First-principles data

Co3CuAg2Sn2 [Pmm2] was studied in PET-OMat-S (machine-learned potential) (remark: doubtful: the cell and its end members may not have kept one structure), where its mixing energy relative to Co₃Cu₃Sn₂ and Co₃Ag₃Sn₂ in the Pmm2 structure equals 28.26 meV/atom.